Q: What does r2SCAN give for TiNb5Co16Al2 (Fmmm)?
A: The heat of formation is -0.09 eV atom⁻¹.